{"formula": "InGaZnO4 (amorphous, low density, 4.75 g/cm³)", "case": "O atom (bonded to 2 In and 1 Ga; 3.67 Å from the defect) at interstitial H (charge -1; as a hydroxyl; nearest metals In at 2.6 Å, Zn at 2.7 Å, In at 2.7 Å, Ga at 3.0 Å and Ga at 3.1 Å)", "xc": "DFT (r2SCAN)", "remark": "such values missed their lab check; a learned potential made the glass; metals trap two of the electrons, and in HSE06 such forms are almost never as stable as charge +1", "NQCC C_Q for ¹⁷O [MHz]": 4.78, "EFG asymmetry parameter η": 0.44}